{"compound": "substitutional Ti at the W site in a freestanding 2H-WS₂ monolayer under a tensile biaxial strain of 2%", "method": "rev-vdW-DF2", "remark": "not checked against measurements", "neutral-state formation energy with hcp titanium and body-centred cubic tungsten as the reference phases [eV]": -0.70}